According to r2SCAN+rVV10 on r2SCAN geometries, cleavage through a sheet of Mg on Si sites in the (111) plane of Si (Fd-3m) (1.95 Mg per nm² or 1 per 4 primitive cells of the plane, neutral cell, cut between atomic planes 2.36 Å apart) (remark: not checked against measurements) has a change in unrelaxed cleavage energy per Mg atom with respect to the pristine crystal of -1.46 eV, a critical stress σ_c for rigid cleavage, estimated at the r²SCAN peak-stress opening of 19.7 GPa and a relative shift of the maximum traction from the pure-crystal value, estimated at the opening of maximum traction in r2SCAN of -13.2 %.

At the ωB97M-V//PBE0-D3(BJ) level, the gas-phase reaction Y(SH)3 → Y(SH)2 + SH (remark: not checked against measurements) shows a BDE at 298 K of 402.5 kJ mol⁻¹, a Δ_rG (298 K, 1 bar) of 357 kJ mol⁻¹, a Δ_rG (500 K, 1 bar) of 326 kJ mol⁻¹ and a Δ_rG (700 K, 1 bar) of 296 kJ mol⁻¹.

At the HSE06 on r2SCAN geometries level, an In atom (bonded to 5 O; 2.83 Å from the defect) at an O vacancy holding two H (charge +2; as one H on metal and a hydroxyl; the missing O was bonded to 1 In, 1 Ga and 2 Zn; nearest metals Zn at 1.8 Å, Zn at 2.0 Å, Ga at 2.2 Å, In at 2.9 Å and Zn at 3.3 Å) in amorphous In-Ga-Zn oxide (In:Ga:Zn = 2:1:2) (remark: such values missed their lab check, which had only other elements; a learned potential made the glass) shows a quadrupole coupling constant C_Q of ¹¹⁵In of 232 MHz.

At the B2GP-PLYP-D3(BJ)//ωB97X-D3(BJ) level, gaseous MoBr2(CO)⁺ (quartet, cation of: dibromo(carbonyl)molybdenum) (remark: the doublet is spin-contaminated, so the true gap may differ much) shows an electronic energy of the doublet relative to the quartet of 0.30 eV.

According to r2SCAN+rVV10 on rescaled PBEsol geometries, the (2 2 -1)-oriented surface of RuAl (Pm-3m) (miscut from (110), not reconstructed, energetically preferred edge in PBEsol at the middle of the chemical potential range, most undercoordinated atom aluminum with 7 neighbors, 0.5 Al atoms per period above the bulk-plus-terrace count) (remark: not checked against measurements) has a surface energy γ (chemical potentials midway between the pure elements' limits) of 2.70 J/m2.

According to PBE0-D3(BJ), the gas-phase reaction Al(CH3CH(CH2)CH3)2F → Al(CH3CH(CH2)CH3)(CH3)F + CH3CHCH2 has an imaginary frequency of the transition state (magnitude) of 459 1/cm, a C–C distance at the transition state (breaking bond) of 2.152 Å, an Al-C bond length in the transition state (breaking bond) of 2.013 Å and a d_TS(Al-C), forming bond of 2.108 Å.

According to r2SCAN-D4//ωB97X-D3(BJ), the electron-induced dipolar dissociation of gaseous VO₂ into O⁻ and VO⁺ (remark: not checked against measurements) has a thermochemical threshold E_th(0 K) of 11.92 eV.

According to r2SCAN meta-GGA, the N interstitial (Nᵢ) in monoclinic Ga₂O₃ (M_tot = 1 μ_B at q = 0, M_tot = 0 μ_B at q = -1, metastable state at q = -1) (remark: a lower electronic state was found; the host also self-traps holes; such barriers missed their lab check, and real ones can be far lower) has a classical barrier for hole capture at charge state -1 (configuration-coordinate diagram) of 0.73 eV and a hole capture barrier from Marcus theory (initial charge state -1) of 0.56 eV.

At the r2SCAN+rVV10 level, an inhibitor layer of aniline (bound by aniline + OH* → C6H6N* + H2O) on native oxide of Co metal (wurtzite CoO(0001) model, 5.7 bridging OH groups per nm²) (1.40 nm² of surface per supercell) (remark: this method missed its lab check on layers' densities and losses) shows a differential reaction energy per molecule between coverages of 0 and 0.7 nm⁻² of -0.07 eV, a differential reaction energy per molecule between coverages of 0.7 and 1.4 nm⁻² of -0.07 eV, a differential reaction energy per molecule between coverages of 1.4 and 2.1 nm⁻² of -0.07 eV, a differential reaction energy per molecule between coverages of 2.1 and 2.8 nm⁻² of -0.07 eV, a differential reaction energy per molecule between coverages of 2.8 and 3.6 nm⁻² of 0.30 eV and a differential reaction energy per molecule between coverages of 3.6 and 4.3 nm⁻² of 0.51 eV.

At the HSE06 on r2SCAN geometries level, a Zn atom (neighbours O at 1.97, 2.02, 2.04 and 2.06 Å; nearest metal Zn at 2.80 Å; 4.6 Å from the defect) at an O vacancy (charge +1; the missing O was bonded to 1 Ga and 3 Zn; nearest metals Ga at 1.8 Å, Zn at 2.1 Å, Zn at 2.9 Å, Zn at 3.1 Å and Ga at 3.3 Å) in amorphous InGaZnO4 (cooled at 3 K/ps) (remark: a learned potential made the glass; it may ionize in a larger cell; this form is never the stable one in HSE06) shows a s-orbital spin population in the atom's PAW sphere of 0.003 electrons, a p-projected spin density integrated over the atomic PAW sphere of 0.002 electrons and an atomic d spin population ρ_d within the PAW radius of 0.001 electrons.

According to detailed balance with unit sticking on RPBE//rev-vdW-DF2, CH₃NCH₂ adsorbed on the silicon-terminated (021) face of the C49 polymorph of TiSi₂ (a axis shortest, b axis longest) (remark: the same calculation in rev-vdW-DF2 missed its lab check on binding energies) has a log10(k_des/s⁻¹) at 200 °C of 11.4, a log10(k_des/s⁻¹) at 300 °C of 12.5 and a log10(k_des/s⁻¹) at 400 °C of 13.3.

At the PBEsol on HSE06 geometries level, a substitutional La impurity at the Zr site (LaZr) in HfZrO₄ (Pc) (polar orthorhombic phase, Hf and Zr in alternate (001) planes, charge +2, spin 3/2, about C1 symmetry, nucleus: Zr with 7 O at 2.01 to 2.26 Å, 2.2 Å from the atom with the most spin) (remark: a lower, rearranged state exists; the ground state is unsure; the defect's images may have set the spin's place) shows a quadrupolar coupling constant of ⁹¹Zr of 30.0 MHz and a Voronoi spin population of the atom of -0.017 electrons.